Q: What does PET-MAD-S 1.6 (machine-learned potential) give for ZrSnGeSi3N8 [R3m]?
A: The E_f is -0.67 eV atom⁻¹.

Task: estimate the GGA-PBE result for Ti2TaNbO8 [C222].
Answer: E_f -2.83 eV atom⁻¹